When InTaO4 in Cmmm, No. 65 is calculated with r2SCAN shifted to the HSE06 gap, the refractive index at 589 nm (along a) is 2.16, the refractive index at 589 nm (along b) is 1.98 and the refractive index at 589 nm (along c) is 2.19.